Simulation summary

orthorhombic Cd3HgS4 (Amm2, No. 38), -1.5% (010) biaxial strain; DD-PBE0; onset of strong absorption (10 per μm): 2.993 eV; reflectance at 589 nm: 20.23 %; refractive index at 589 nm: 2.590; extinction coefficient at 589 nm: 0.318; refractive index at 193 nm: 2.312; extinction coefficient at 193 nm: 1.335
tetragonal Li2MgS4Si (I-42m, No. 121); PBEsol; density: 2.048 g/cm³; mean distance to the nearest neighbour: 2.242 Å; lattice constant a: 5.373 Å; mean distance from the Si site to its 4 nearest neighbours: 2.137 Å
C5FeO5 (C2/c), -1% biaxial strain in the (001) plane; HISS; computed smallest direct gap: 5.475 eV
VIr4Pd3 (I4/mmm), on the lattice of VIr4Ni3; r²SCAN; bulk modulus: 487 GPa
hexagonal AsCsNaRb (P63mc, No. 186), under 1 GPa; HSE06; electron effective mass: 0.17 m_e
tetragonal AuTi2V (P4/mmm, No. 123); LDA (remark: doubtful: it includes the strain energy of another functional's geometry); energy relative to the P42/mmc structure: 26.11 meV/atom
trigonal C5NbSi3Ta (P3m1, No. 156), ε_[1-100] = -2%, uniaxial; BEEF-vdW; computed band gap: 0.0 eV
B11 AuTi (P4/nmm, No. 129), +2% (001) biaxial strain; rSCAN; density of states within about 0.2 eV of the Fermi level: 0.527 states/eV per atom; mean Fermi velocity: 3.984 10⁵ m/s; energy relative to the unstrained cell: 7.349 meV/atom; mean in-plane stress, positive in tension: 3.678 GPa